{"compound": "gaseous 1-C4F8⁻", "system": "doublet, anion of: octafluoro-1-butene", "method": "ωB97X-D3(BJ)", "least positive Hirshfeld charge at a single F center [e]": -0.16, "maximum Hirshfeld partial charge among the F atoms [e]": -0.09, "least positive Hirshfeld charge at a single C center [e]": -0.21, "maximum Hirshfeld partial charge among the C atoms [e]": 0.17, "minimum F atomic spin population (Hirshfeld)": 0.00, "highest Hirshfeld spin population among the fluorine atoms": 0.08}
{"compound": "unsupported (101) nanosheet comprising 4 cationic layers of orthorhombic Pca21-Hf0.5Zr0.5O2", "system": "c as the polar axis, Hf layers alternating with Zr layers, 37 Å² surface cell with 3 H2O added to each side and 1 H⁺ removed from the positive side and placed on the negative side", "method": "HSE06 on r2SCAN+rVV10 geometries", "remark": "not checked against measurements; sensitive to the arrangement of H; the k-mesh can miss a band edge", "bulk-referenced electron affinity (positive polarization face) [eV]": 1.96, "electron affinity from the bulk CBM at the negative polar surface [eV]": 0.72}
{"compound": "amorphous indium gallium zinc oxide with an atomic ratio of In:Ga:Zn = 1:3:2", "system": "Ga atom (bonded to 4 O; 3.62 Å from the defect) at interstitial H (charge +1; as a hydroxyl; nearest metals Ga at 2.3 Å, Zn at 2.7 Å, In at 2.7 Å, Ga at 2.9 Å and In at 2.9 Å)", "method": "LAK on r2SCAN geometries", "remark": "such values missed their lab check; a learned potential made the glass; the sign means little, as η is near 1", "C_Q(⁷¹Ga) [MHz]": 14.3}
{"compound": "am-Al2O3 with a surface OH concentration of 7.2 per nm²", "system": "O atom (bonded to H and C; donating an H bond to O) of intact adsorbed EtCOOH, adsorption density 0.90 nm⁻²", "method": "PBEsol ΔSCF on r2SCAN+rVV10 geometries", "remark": "not checked against measurements; one small patch, and a learned potential made the glass; the surface is metastable, as it has a lower form", "core-level O 1s binding-energy shift (relative to O bonded to H and C in gaseous EtCOOH) [eV]": -1.03}
{"compound": "vacant O site near the boundary between Al2O3 and Al0.25Ga0.75N(0001)", "system": "Al2O3/Al0.25Ga0.75N interface #2 (N-polar, (000-1)), 1.1 Å on the amorphous Al2O3 side, bonded to 3 Al", "method": "HSE", "remark": "one site in one model; the defect moves or rebonds away from this site", "spin-only total magnetic moment of the supercell, charge state 0 [μB]": 0.00, "shortest Al–Al internuclear distance across the vacancy with defect charge q = 0 [Å]": 2.99}
{"compound": "gaseous FeCpMe(CO)", "system": "name: carbonyl(cyclopentadienyl)(methyl)iron", "method": "binary-encounter-Bethe (BEB) theory on Hartree-Fock orbitals with an ωB97M-V threshold", "remark": "not checked against measurements; Hartree-Fock's electronic state may differ from DFT's", "total electron-impact ionization cross section at 8 eV [Å²]": 0.0547, "total electron-impact ionization cross section at 10 eV [Å²]": 0.470, "total electron-impact ionization cross section at 12 eV [Å²]": 1.39, "total electron-impact ionization cross section at 15 eV [Å²]": 2.90, "total electron-impact ionization cross section at 20 eV [Å²]": 6.32, "total electron-impact ionization cross section at 30 eV [Å²]": 12.0}
{"compound": "gaseous ReO3H⁻", "system": "doublet, anion of: hydridotrioxorhenium", "method": "ωB97X-D3(BJ)", "distance from the Re centre to the nearest ligand O atom [Å]": 1.732, "longest Re–O distance from the central atom to a ligand [Å]": 1.774, "distance between the rhenium and hydrogen atoms [Å]": 1.667, "minimum bond angle θ(H–Re–O) [degrees]": 96, "θ_max(H–Re–O) [degrees]": 105, "smallest O–Re–O valence angle [degrees]": 111}
{"compound": "B2 ruthenium monoaluminide", "space_group": "Pm-3m", "system": "substitutional iridium on the ruthenium site", "method": "RPBE", "remark": "not checked against measurements", "diagonal component of the isotropic elastic dipole tensor, P_11 = P_22 = P_33 (positive for lattice expansion) [eV]": 0.0}
{"compound": "monoclinic (P21/c) Hf0.5Zr0.5O2 with Y on 12.5% and Ce on 6.25% of cation sites and compensating vacancies on 3.12% of O sites", "system": "no applied stress, one SQS realization with cell contents Hf13Zr13Y4Ce2O62", "method": "r2SCAN+rVV10", "remark": "not checked against measurements; the polar phase is strongly distorted; a more distorted form of the stress-free polar phase is lower; the monoclinic phase is strongly distorted", "energy relative to the polar orthorhombic Pca2_1 phase [meV per formula unit]": 0.2}
{"compound": "SiH3OC(CF3)(CHC(CF3)(O)) adsorbate on Rh(211)", "method": "r2SCAN+rVV10//rev-vdW-DF2", "remark": "the same calculation in rev-vdW-DF2 missed its lab check on binding energies; some starts fell apart, so it may be short-lived; the slab's lower magnetic state isn't used", "Gibbs adsorption energy within the harmonic approximation at 200 °C and 10 Pa [eV]": -1.53, "Gibbs adsorption energy within the harmonic approximation at 300 °C and 10 Pa [eV]": -1.22, "Gibbs adsorption energy within the harmonic approximation at 400 °C and 10 Pa [eV]": -0.92}
{"compound": "MgO", "space_group": "Fm-3m", "system": "Zn on Mg's site, in its lowest form at each charge", "method": "DD-r2SCAN", "remark": "not checked against measurements", "relaxation volume for q = +1, E_F at the VBM [Å³]": 0.9, "charge-state +1 relaxation volume, Fermi level pinned to the conduction band edge [Å³]": 11.3}
{"compound": "an adlayer of NO on Al/Sc-terminated Al3Sc(111)", "system": "1.16 nm² cell", "method": "r2SCAN+rVV10//rev-vdW-DF2", "remark": "not checked against measurements; at best metastable in rev-vdW-DF2", "average binding energy per adsorbate at 6.9 per nm², with negative meaning bound [eV]": -2.87}
{"compound": "clean Ru(0001)", "system": "reaction Hf(NMe2)4 → Hf(NMe2)3* + NMe2* (Hf(NMe2)4 = tetrakis(dimethylamido)hafnium) at a full inhibitor layer of aniline (bound by aniline → C6H6N* + ½ H2; 1.9 per nm²), lateral cell area 1.57 nm², under 10 Pa of gas", "method": "transition-state theory on r2SCAN+rVV10", "remark": "not checked against measurements; from a constrained structure, not a true saddle; with estimated vibrations", "log10 of the frequency factor for reaction of the adsorbed molecule in s⁻¹ at 250 °C": 13.1, "log10 of the rate constant from the adsorbed state in s⁻¹ at 250 °C": -1.2}
{"compound": "amorphous indium gallium zinc oxide with an atomic ratio of In:Ga:Zn = 3:1:1", "system": "In atom (neighbours O at 2.15, 2.18, 2.18, 2.20, 2.23 and 2.41 Å; nearest metal Zn at 3.11 Å; 5.15 Å from the defect) at an O vacancy (charge +1; the missing O was bonded to 2 In and 1 Zn; nearest metals In at 1.5 Å, In at 2.5 Å, Zn at 2.7 Å, Ga at 3.2 Å and In at 3.5 Å)", "method": "LAK on r2SCAN geometries", "remark": "not checked against measurements; a learned potential made the glass; the isotropic part lacks core polarization; this form is never the stable one in HSE06", "¹¹⁵In isotropic hyperfine coupling constant [MHz]": 75.5, "A_min(¹¹⁵In) (hyperfine principal value of smallest magnitude) [MHz]": 71.9, "¹¹⁵In HFCC (intermediate-magnitude principal component) [MHz]": 72.3, "principal hyperfine parameter A_ii of ¹¹⁵In (largest in magnitude) [MHz]": 82.2}
{"compound": "LaLuO3 perovskite", "system": "equilibrium Pnma lattice, pseudocubic axes a, b, c from shortest to longest", "method": "GGA-PBEsol", "remark": "the same calculation in r2SCAN+rVV10 missed its lab check", "soft-mode frequency (E ∥ a) [cm⁻¹]": 127, "soft TO mode frequency for E ∥ b [cm⁻¹]": 127, "wavenumber of the soft transverse optical phonon polarised along c [cm⁻¹]": 85, "fractional soft-mode contribution to ε_ion along a": 0.21, "fraction of the b-axis ionic permittivity due to the soft mode": 0.21, "relative contribution of the soft mode to the lattice dielectric constant along c": 0.44}
{"compound": "amorphous silicon nitride with 20 at.% incorporated H (SiN:H, simulated as Si44N62H26)", "system": "reaction Si-N + H2S → Si-SH + H-N of one molecule with one Si-N bond, at one 1.79 Å bond picked for a low transition state, with the attacked Si bonded to 1 H and 3 N, and the leaving N to 1 H and 2 Si at angles of 119° and 126° to the bond", "method": "r2SCAN on r2SCAN+rVV10 geometries", "remark": "barely checked against measurements; the glass is a bond-switching model; probably about 0.2 eV too low, to judge by coupled cluster on molecules; includes a lasting rearrangement of the glass", "transition-state energy relative to the gas-phase molecule and pristine glass [eV]": 0.82}
{"compound": "4H-carborundum", "space_group": "P63mc", "system": "substitutional oxygen on the carbon site, 4H structure, h site of the C sublattice, defect charge +2, 1 × 10^20 defects per cm³, scattering by free carriers omitted", "method": "PBEsol (partly with r2SCAN force constants) + T-matrix and Boltzmann transport", "remark": "the same calculation in r2SCAN missed its lab check on dopants that give free carriers; the defect's scattering is probably a little low", "average defect scattering rate of 2 THz phonons from the force-constant difference alone [ns⁻¹]": 0.15, "average defect scattering rate of 3 THz phonons from the force-constant difference alone [ns⁻¹]": 0.94, "average defect scattering rate of 4 THz phonons from the force-constant difference alone [ns⁻¹]": 4.5, "average defect scattering rate of 6 THz phonons from the force-constant difference alone [ns⁻¹]": 150, "average defect scattering rate of 8 THz phonons from the force-constant difference alone [ns⁻¹]": 67, "average defect scattering rate of 12 THz phonons from the force-constant difference alone [ns⁻¹]": 100}
{"compound": "Ru on Pt's site in free-standing monolayer 1T-PtSe2", "method": "HSE", "remark": "a hybrid suits the metal reservoir poorly; not checked against measurements", "formation energy when neutral (from hcp Ru and fcc Pt) [eV]": 1.18}
{"compound": "the reaction SiCl3I* → SiCl3* + I* on Si-terminated HfSi(210) (axes b < c < a)", "method": "r2SCAN+rVV10//rev-vdW-DF2", "remark": "the same calculation in rev-vdW-DF2 missed its lab check; the barrier may be too low, as DFT didn't follow the whole path; it probably has a faster way to split", "transition-state energy relative to the gas-phase reactant [eV]": -2.03}
{"compound": "zinc blende AlN with Mg on 16.7% of the cation sites and Ti on 16.7% of the cation sites", "system": "stress-free, one quasi-random Al32Mg8Ti8N48 cell", "method": "r2SCAN+rVV10", "remark": "not checked against measurements", "relative energy with respect to the wurtzite phase [meV per formula unit]": 48.0}
{"compound": "gaseous AlF2(NH2)", "system": "name: amidodifluoroaluminium", "method": "CCSD(T)//ωB97X-D3(BJ)", "remark": "not checked against measurements", "adiabatic ionization potential [eV]": 10.21, "adiabatic electron affinity (AEA) [eV]": 0.29, "VDE (anion) [eV]": 1.26}
{"compound": "hybrid organosilica glass (SiCOH) with CH2 substituted for one in four bridging oxygens (simulation cell Si32C16O48H32)", "system": "one HCl molecule, most favorable site in one cell, center to nearest glass atom 2.78 Å before insertion, shortest contact after insertion 1.92 Å for H–O", "method": "rev-vdW-DF2 on r2SCAN+rVV10 geometries", "remark": "not checked against measurements; the glass is a bond-switching model", "incorporation energy E_inc (free-gas reference, negative means bound) [eV]": -0.50}
{"compound": "H transfer to the surface (H2O* → OH* + H*) on the Si-terminated CoSi2(111) slab with a preadsorbed O layer of 10.8 atoms nm⁻²", "system": "simulation cell of 1.12 nm² in the surface plane", "method": "harmonic transition-state theory on optB88-vdW//rev-vdW-DF2", "remark": "the same calculation in rev-vdW-DF2 missed its lab check on clean surfaces' barriers; the surface itself rearranges; the layer rearranges into a lower form than its reference; the layer has a lower arrangement that the search missed; the barrier may be too high, as the path starts above the reactants' lowest state; counts from the reactant's rearranged layer; the top may be too high, as its layer is in a higher form than the reactant's; may include a further rebuilding of the surface; may be too fast, as any rise to the separated fragments isn't counted", "log10 of the rate constant of the forward reaction in s⁻¹ at 200 °C": -4.3, "log10 of the rate constant of the forward reaction in s⁻¹ at 300 °C": -1.4, "log10 of the rate constant of the forward reaction in s⁻¹ at 400 °C": 0.7}
{"compound": "diamond cubic Si", "space_group": "Fd-3m", "system": "Se on Si's site next to a vacancy of Si, net spin 2 μB at charge 0 and 1 μB at charge -1", "method": "DD-r2SCAN", "remark": "the spin is unsure", "ΔQ (0/-1) [amu^½ Å]": 2.14, "largest shift in atomic position between the relaxed 0 and -1 charge states [Å]": 0.19}